DFT results

Calculations on a superlattice built from repeated rutile TiO2/HfO2 (001) bilayers (7 and 1 cation planes in turn, stress-free, space group Pmna, the ideal rutile cell's axes a ≤ b) with DFT (PBEsol) (remark: the same calculation in r2SCAN+rVV10 missed its lab check; undoped rutile TiO2 comes out much too soft) yield a soft-mode frequency along a of 46 cm-1, a soft-mode frequency along b of 46 cm-1, a soft-mode frequency along c of 62 cm-1, a soft-mode share of the ionic permittivity along a of 0.21, a soft-mode share of the ionic permittivity along b of 0.21 and a soft-mode share of the ionic permittivity along c of 0.66.